Computed values

With r2SCAN+D4, we obtain for triclinic Al2As3In4P2Sb (space group P1) a formation energy per atom of -0.41 eV atom⁻¹. Calculations on cubic Ge3N4 (space group I-43d) with GGA-PBE yield a calculated largest E_g near the Fermi energy of 1.600 eV and a calculated energy gap between occupied and unoccupied states of 1.600 eV. Calculations on the (11-20) surface of TiSi3C4 (space group P3m1) (6.3 Å film) with GGA-PBE yield an electron affinity (EA) of 3.81 eV. Calculations on a sheet of hexagonal BN (space group P-6m2) (3 monolayers) with rev-vdW-DF2 yield an electron affinity (EA) of 1.53 eV. In the lab, BN (cubic, F-43m) shows an electron affinity of -0.3 eV.